Calculated properties

PW91 gives the neutral Li vacancy (next to 4 Li and 4 Sb) in cubic lithium antimonide (32-atom host supercell, Li-rich regime) (remark: doubtful) a formation enthalpy of 1.04 eV.